Crystal & Space group & Theory & Cell volume per atom [Å³/atom] \\
\hline
EuNi$_{6}$S$_{8}$ & No. 148 & r²SCAN & 16.5 \\
NiAuGa & No. 63 & r²SCAN & 14.6 \\
Ta$_{5}$Pt & No. 12 & r²SCAN & 17.4 \\
Tl$_{2}$U$_{3}$HfO$_{12}$ & No. 166 & r²SCAN & 18.8 \\
PaWO$_{4}$ & No. 119 & r2SCAN+U & 15.4 \\
Hf$_{2}$NbRh & No. 123 & r²SCAN & 18.2 \\
Pb4TeBr6 & Cm & r2SCAN+rVV10 & 31.2 \\
C$_{13}$H$_{9}$FO$_{3}$ & No. 2 & r2SCAN+rVV10 & 9.7 \\